crystal	case	functional	remark	energy relative to the bulk monoclinic (P21/c) phase and free H2O at 0 K [meV per cation]
a free-standing (011) film of 8 cation layers cut from monoclinic (P21/c) Hf0.5Zr0.5O2	Hf and Zr in alternate planes, with 2 H2O taken up on each face per 38 Å² cell	r²SCAN+rVV10	not checked against measurements	79.0
freestanding (110)-oriented monoclinic HfO2 (P21/c) thin film with a thickness of 8 cation layers	double-sided H2O adsorption, 3 per side per 38 Å² cell	LDA on r²SCAN+rVV10 geometries	not checked against measurements	-196.9